Simulation summary

[r2SCAN+rVV10] clean TiN(100), reaction MoOCl4 → MoOCl3* + Cl* at a full inhibitor layer of 3-hexyne (bound by hexyne → C6H9* + ½ H2; 2.8 per nm²), less one molecule per cell,, cell footprint 1.78 nm² (remark: its electronic state is in doubt): Bader charge of the reacting Ti atom at the transition state = 1.78 e, Bader charge of the reacting Mo atom at the transition state = 1.50 e, Bader charge of the reacting Cl atom at the transition state = -0.68 e